First-principles data

* the gas-phase dissociation ScFCl2⁻ → ScCl2 + F⁻: ωB97M-V//ωB97X-D3(BJ) (remark: not checked against measurements; unsure, as CCSD(T) disagrees) ΔE_diss(0 K) 4.94 eV
* the gas-phase dissociation Hf(O)H2⁺ (rearranged) → Hf(O)H⁺ (rearranged) + H: ωB97M-V//ωB97X-D3(BJ) (remark: not checked against measurements) ΔE_diss(0 K) 3.04 eV
* the gas-phase dissociation GeH3Br⁺ → GeH2Br⁺ + H: ωB97M-V//ωB97X-D3(BJ) (remark: not checked against measurements) ΔE_diss(0 K) 1.14 eV
* gas-phase dissociation Ga(allyl)Me2⁻ → Ga(allyl)Me + CH3⁻: ωB97M-V//ωB97X-D3(BJ) (remark: not checked against measurements) ΔE_diss(0 K) 3.20 eV
* gas-phase reaction TaH₂⁻ → TaH⁻ + H: ωB97M-V//ωB97X-D3(BJ) (remark: not checked against measurements; a ground state's spin is unsure) ΔE_diss(0 K) 2.94 eV
* gas-phase dissociation Si(allyl)Cl3⁻ → Si(allyl)Cl2⁻ (rearranged) + Cl: ωB97M-V//ωB97X-D3(BJ) (remark: not checked against measurements) ΔE_diss(0 K) 2.73 eV
* the gas-phase dissociation RhO⁺ → Rh + O⁺: ωB97M-V//ωB97X-D3(BJ) (remark: not checked against measurements; a ground state's spin is unsure; an atom's spin-orbit lowering may be too small) ΔE_diss(0 K) 9.23 eV
* breakup of the free negative ion GeS⁻ into atomic germanium and S⁻: ωB97M-V//ωB97X-D3(BJ) (remark: not checked against measurements; an atom's spin-orbit lowering may be too small) ΔE_diss(0 K) 4.05 eV
* gas-phase dissociation GaMe(Me-amd)⁺ → GaMe⁺ + Me-amd, Me-amd: N,N'-dimethylacetamidinato: ωB97M-V//ωB97X-D3(BJ) (remark: not checked against measurements) ΔE_diss(0 K) 4.91 eV
* GeFI₂⁺ formation from gaseous GeFI₃⁺ by neutral loss of I: ωB97M-V//ωB97X-D3(BJ) (remark: not checked against measurements) ΔE_diss(0 K) 0.89 eV
* the gas-phase dissociation Sn(NEtMe)2⁻ → Sn(NEtMe)⁻ + NEtMe: ωB97M-V//ωB97X-D3(BJ) (remark: not checked against measurements) ΔE_diss(0 K) 2.35 eV
* fragmentation pathway [ZrOF]⁺ → ZrF + [O]⁺ (gas phase): ωB97M-V//ωB97X-D3(BJ) (remark: not checked against measurements; a ground state's spin is unsure) ΔE_diss(0 K) 14.21 eV
* the gas-phase dissociation FeI2(CO)4⁺ (rearranged) → FeI2(CO)3 + CO⁺: ωB97M-V//ωB97X-D3(BJ) (remark: not checked against measurements; a ground state's spin is unsure) ΔE_diss(0 K) 7.09 eV
* gas-phase reaction SbOF₂⁻ → SbF₂⁻ + O: ωB97M-V//ωB97X-D3(BJ) (remark: not checked against measurements) ΔE_diss(0 K) 5.56 eV
* fragmentation pathway [MoHF₃]⁺ → MoHF₂ + [F]⁺ (gas phase): ωB97M-V//ωB97X-D3(BJ) (remark: not checked against measurements) ΔE_diss(0 K) 13.04 eV
* the gas-phase dissociation SiMe3(StBu)⁻ (in loosely held pieces) → SiMe2(StBu) + CH3⁻: ωB97M-V//ωB97X-D3(BJ) (remark: not checked against measurements) ΔE_diss(0 K) 3.90 eV
* gas-phase dissociation Zr(OEt)4⁺ → Zr(OEt)3⁺ + OEt: ωB97M-V//ωB97X-D3(BJ) (remark: not checked against measurements; a structure keeps a stray imaginary mode) ΔE_diss(0 K) 1.81 eV
* fragmentation pathway [CH₂FBr]⁺ → CH₂Br + [F]⁺ (gas phase): ωB97M-V//ωB97X-D3(BJ) (remark: not checked against measurements) ΔE_diss(0 K) 11.43 eV
* the gas-phase dissociation SbClBr⁺ → SbBr + Cl⁺: ωB97M-V//ωB97X-D3(BJ) (remark: not checked against measurements) ΔE_diss(0 K) 7.94 eV
* gas-phase formation of H⁻ and H₂NO from the loosely held adduct NH₂OH⁻, parent molecule: hydroxylamine: ωB97M-V//ωB97X-D3(BJ) (remark: not checked against measurements; the ion is at best metastable) ΔE_diss(0 K) 2.22 eV
* OH⁺ formation by elimination of neutral WF₅ from gas-phase WF₅(OH)⁺: ωB97M-V//ωB97X-D3(BJ) (remark: not checked against measurements) ΔE_diss(0 K) 5.05 eV
* fragmentation pathway [AlCl(NCO)]⁺ → Al(NCO) + [Cl]⁺ (gas phase): ωB97M-V//ωB97X-D3(BJ) (remark: not checked against measurements) ΔE_diss(0 K) 8.31 eV
* gas-phase dissociation InMeI2⁻ → InI2⁻ + CH3: ωB97M-V//ωB97X-D3(BJ) (remark: not checked against measurements) ΔE_diss(0 K) 1.01 eV
* gas-phase dissociation RhCp(thf)⁺ → Rh(thf) + Cp⁺, thf: tetrahydrofuran: ωB97M-V//ωB97X-D3(BJ) (remark: not checked against measurements; a ground state's spin is unsure) ΔE_diss(0 K) 6.16 eV